DFT results

[r2SCAN+rVV10] C₈H₁₂N₆NiO₂S₂ [P2₁/c]: E_f = -0.1 eV atom⁻¹
[r²SCAN] La₄PdC [C2/c]: E_f = -0.3 eV atom⁻¹
[r²SCAN] La3CoSn7 [Amm2]: E_f = -0.6 eV atom⁻¹
[r²SCAN] ScMg₃Cu₈ [R3m]: E_f = -0.2 eV atom⁻¹